When the reaction H2O → OH* + H* (dissociative adsorption) on GaAs(110) clean surface (1.35 nm² cell) is calculated with r2SCAN+rVV10, the TS distance between the H and As atoms that become bonded is 1.69 Å, the TS distance between the O and Ga atoms that become bonded is 1.88 Å, the TS bond length of the H–O bond that is cleaved is 1.47 Å and the lower bound on the imaginary frequency of the transition state is 741 1/cm.

When gaseous GaOF (name: fluorooxogallium) is calculated with binary-encounter-Bethe (BEB) theory on G0W0 levels//ωB97X-D3(BJ) (remark: not checked against measurements), the Maxwellian electron-impact ionization rate coefficient at Te = 2 eV is 9.8e-17 m³/s, the Maxwellian electron-impact ionization rate coefficient at Te = 3 eV is 8.9e-16 m³/s, the Maxwellian electron-impact ionization rate coefficient at Te = 5 eV is 6.2e-15 m³/s and the Maxwellian electron-impact ionization rate coefficient at Te = 10 eV is 3.4e-14 m³/s.